DFT results

| crystal | space group | case | method | remark | result |
|---|---|---|---|---|---|
| polar orthorhombic (Pca21) HfO2 | - | (011) film at -1% biaxial strain, uniform polarization reversal with the polar and spacer layers swapping roles | r2SCAN | not checked against measurements | switching barrier 82.0 meV per formula unit; spontaneous polarization (half the charge switched along c) 54.5 μC/cm² |
| alpha-quartz SiO2 | P3221 | C on O's site next to interstitial K, charge 0, C1 symmetry, atom: the defect's C, with 3 Si as neighbours | r2SCAN | - | on-site force constant (stiffest axis, with all other atoms held) 36.6 eV/Å²; on-site force constant (middle axis, with all other atoms held) 29.7 eV/Å²; on-site force constant (softest axis, with all other atoms held) 8.72 eV/Å² |